Simulation summary

| crystal | symmetry | functional | remark | highest optical phonon frequency at Γ [cm-1] |
|---|---|---|---|---|
| H1 Lu1 O1 Se1 | P2₁/m | SevenNet-0 (machine-learned potential) | without LO-TO splitting | 3618 |